Computed values

We ran PBEsol + transition-state theory with r2SCAN vibrations on the Cu adatom on the terminating Al layer of the C2/m CuAl(110) slab (ideal cut, lowest-energy termination, cell with β = 125°) (remark: the same calculation in r2SCAN missed its lab check on pure metals' adatoms; its lowest form is Cu on Al's site plus Al adatom; a lower path may exist; this ideal face wouldn't be stable in equilibrium) and found that its log10 of the defect's own diffusion coefficient in cm²/s at 300 °C (across [1-10]) is -9.1, its log10 of the surface mass-transport diffusivity δD in cm³/s at 100 °C (across [1-10], stoichiometric crystal) is -23.7, its log10 of the surface mass-transport diffusivity δD in cm³/s at 300 °C (across [1-10], stoichiometric crystal) is -19.1 and its log10 of the surface mass-transport diffusivity δD in cm³/s at 400 °C (across [1-10], stoichiometric crystal) is -17.8.

We ran PBEsol + transition-state theory with r2SCAN vibrations on titanium–silicon divacancy in titanium disilicide (space group Cmcm, no. 63) (remark: the same calculation in r2SCAN missed its lab check on diffusion in compounds; a lower path may exist) and found that its log10 of the defect's own diffusion coefficient in cm²/s at 300 °C (along a) is -20.2.

We ran RPBE + transition-state theory with r2SCAN vibrations on a native Si interstitial in ruthenium silicide (Ru2Si) (space group Pnma, no. 62) (remark: the same calculation in r2SCAN missed its lab check on diffusion in compounds; a lower path may exist) and found that its log10 of the defect's own diffusion coefficient in cm²/s at 300 °C (along b) is -9.0.

When Al_Ca-V_Ca pair in intermetallic Al4Ca (space group I4/mmm, no. 139) is calculated with r2SCAN + transition-state theory with r2SCAN vibrations (remark: this method missed its lab check on diffusion in compounds; a lower path may exist), the log10 of the defect's own diffusion coefficient in cm²/s at 300 °C (in the basal plane) is -18.9.

We ran r2SCAN + transition-state theory with r2SCAN vibrations on a native Ni interstitial in intermetallic Ni5Al3 (space group Cmmm, no. 65) (with the a axis shorter than b) (remark: this method missed its lab check on diffusion in compounds) and found that its log10 of the defect's own diffusion coefficient in cm²/s at 300 °C (along c) is -6.2.

When the hafnium monovacancy on the mixed hafnium–silicon termination of FeB-type HfSi(001) (ideal cut, lowest-energy termination) is calculated with RPBE + transition-state theory with r2SCAN vibrations (remark: the same calculation in r2SCAN missed its lab check on pure metals' adatoms; a lower path may exist; this ideal face wouldn't be stable in equilibrium), the log10 of the defect's own diffusion coefficient in cm²/s at 300 °C (across [010]) is -29.7, the log10 of the surface mass-transport diffusivity δD in cm³/s at 100 °C (across [010], stoichiometric crystal) is -60.8, the log10 of the surface mass-transport diffusivity δD in cm³/s at 300 °C (across [010], stoichiometric crystal) is -42.6 and the log10 of the surface mass-transport diffusivity δD in cm³/s at 400 °C (across [010], stoichiometric crystal) is -37.5.

We ran PBEsol + transition-state theory with r2SCAN vibrations on a native Hf interstitial in dihafnium silicide (space group I4/mcm, no. 140) (remark: the same calculation in r2SCAN missed its lab check on diffusion in compounds; a lower path may exist) and found that its log10 of the defect's own diffusion coefficient in cm²/s at 300 °C (along c) is -7.8.

We ran RPBE + transition-state theory with r2SCAN vibrations on the Re vacancy in intermetallic Al6Re (space group Cmcm, no. 63) (remark: the same calculation in r2SCAN missed its lab check on diffusion in compounds; a lower path may exist; may not be converged with the cell's size) and found that its log10 of the defect's own diffusion coefficient in cm²/s at 300 °C (along b) is -35.6.

We ran PBEsol + transition-state theory with r2SCAN vibrations on the Ni vacancy on Al-terminated D513 Ni2Al3(10-10) (ideal cut, lowest-energy termination) (remark: the same calculation in r2SCAN missed its lab check on pure metals' adatoms; its lowest form is Al vacancy plus Al on Ni's site; a lower path may exist) and found that its log10 of the defect's own diffusion coefficient in cm²/s at 300 °C (across [010]) is -22.0, its log10 of the surface mass-transport diffusivity δD in cm³/s at 100 °C (across [010], stoichiometric crystal) is -43.6, its log10 of the surface mass-transport diffusivity δD in cm³/s at 300 °C (across [010], stoichiometric crystal) is -31.1 and its log10 of the surface mass-transport diffusivity δD in cm³/s at 400 °C (across [010], stoichiometric crystal) is -27.7.

We ran r2SCAN + transition-state theory with r2SCAN vibrations on an extra Al atom adsorbed on the terminating Al layer of CsCl-type RhAl(111) (ideal cut, lowest-energy termination) (remark: this method missed its lab check on pure metals' adatoms; this ideal face wouldn't be stable in equilibrium) and found that its log10 of the defect's own diffusion coefficient in cm²/s at 300 °C is -10.6.

We ran r2SCAN + transition-state theory with r2SCAN vibrations on Si vacancy in TiSi (space group Pnma) (remark: this method missed its lab check on diffusion in compounds; uses lower magnetic states in which it wasn't relaxed) and found that its log10 of the defect's own diffusion coefficient in cm²/s at 300 °C (along a) is -26.3.

When substitutional Al on the V sublattice paired with a single V vacancy in vanadium trialuminide (space group I4/mmm, no. 139) (D022 structure) is calculated with r2SCAN + transition-state theory with r2SCAN vibrations (remark: this method missed its lab check on diffusion in compounds; uses lower magnetic states in which it wasn't relaxed), the log10 of the defect's own diffusion coefficient in cm²/s at 300 °C (in the basal plane) is -36.0.

We ran RPBE + transition-state theory with r2SCAN vibrations on the silicon vacancy on the silicon-terminated (001) face of RhSi in the MnP structure (ideal cut, lowest-energy termination) (remark: the same calculation in r2SCAN missed its lab check on pure metals' adatoms; this ideal face wouldn't be stable in equilibrium) and found that its log10 of the defect's own diffusion coefficient in cm²/s at 300 °C (along [010]) is -10.4.

We ran r2SCAN + transition-state theory with r2SCAN vibrations on interstitial Ta in TaSi2 (space group P6222) (remark: this method missed its lab check on diffusion in compounds; a lower path may exist) and found that its log10 of the defect's own diffusion coefficient in cm²/s at 300 °C (along c) is -9.5.

When a native Si interstitial in ruthenium monosilicide (space group Pm-3m, no. 221) is calculated with r2SCAN + transition-state theory with r2SCAN vibrations (remark: this method missed its lab check on diffusion in compounds; a lower path may exist), the log10 of the defect's own diffusion coefficient in cm²/s at 300 °C is -3.7.

When the W vacancy on bcc W(111) (ideal cut) is calculated with r2SCAN + transition-state theory with r2SCAN vibrations (remark: this method missed its lab check on pure metals' adatoms; this ideal face wouldn't be stable in equilibrium), the log10 of the defect's own diffusion coefficient in cm²/s at 300 °C is -19.9, the log10 of the surface mass-transport diffusivity δD in cm³/s at 100 °C is -47.9, the log10 of the surface mass-transport diffusivity δD in cm³/s at 300 °C is -34.2 and the log10 of the surface mass-transport diffusivity δD in cm³/s at 400 °C is -30.5.

When the Mo vacancy in pentamolybdenum trisilicide (space group I4/mcm, no. 140) is calculated with PBEsol + transition-state theory with r2SCAN vibrations (remark: the same calculation in r2SCAN missed its lab check on diffusion in compounds; a lower path may exist), the log10 of the defect's own diffusion coefficient in cm²/s at 300 °C (in the basal plane) is -39.4.

When a native Zr interstitial in zirconium trialuminide (space group I4/mmm, no. 139) (D023 structure) is calculated with PBEsol + transition-state theory with r2SCAN vibrations (remark: the same calculation in r2SCAN missed its lab check on diffusion in compounds; its lowest form is Zr on Al's site plus Al interstitial; a lower path may exist), the log10 of the defect's own diffusion coefficient in cm²/s at 300 °C (along c) is -35.0.

When a native Al interstitial in copper dialuminide (space group I4/mcm, no. 140) is calculated with RPBE + transition-state theory with r2SCAN vibrations (remark: the same calculation in r2SCAN missed its lab check on diffusion in compounds; its lowest form is Al on Cu's site plus Cu interstitial), the log10 of the defect's own diffusion coefficient in cm²/s at 300 °C (in the basal plane) is -8.4.

We ran PBEsol + transition-state theory with r2SCAN vibrations on interstitial Al in Zr3Al (space group Pm-3m) (remark: the same calculation in r2SCAN missed its lab check on diffusion in compounds; the barrier is too low for transition-state theory) and found that its log10 of the defect's own diffusion coefficient in cm²/s at 300 °C is -3.8.

We ran r2SCAN + transition-state theory with r2SCAN vibrations on Ir_Al-V_Al pair in intermetallic Al3Ir (space group P6_3/mmc, no. 194) (remark: this method missed its lab check on diffusion in compounds; a lower path may exist; a lower form of the defect may exist; the crystal distorts easily, so it may depend on the cell) and found that its log10 of the defect's own diffusion coefficient in cm²/s at 300 °C (in the basal plane) is -12.9.

When a native Li interstitial in intermetallic Al3Li (space group Pm-3m, no. 221) is calculated with PBEsol + transition-state theory with r2SCAN vibrations (remark: the same calculation in r2SCAN missed its lab check on diffusion in compounds), the log10 of the defect's own diffusion coefficient in cm²/s at 300 °C is -3.9.

When Ca_Si-V_Si pair in calcium monosilicide (space group Cmcm, no. 63) is calculated with RPBE + transition-state theory with r2SCAN vibrations (remark: the same calculation in r2SCAN missed its lab check on diffusion in compounds; a lower path may exist; uses lower magnetic states in which it wasn't relaxed), the log10 of the defect's own diffusion coefficient in cm²/s at 300 °C (along b) is -22.9.

We ran r2SCAN + transition-state theory with r2SCAN vibrations on Al_Ti-V_Ti pair in titanium trialuminide (space group I4/mmm, no. 139) (D022 structure) (remark: this method missed its lab check on diffusion in compounds) and found that its log10 of the defect's own diffusion coefficient in cm²/s at 300 °C (along c) is -38.4.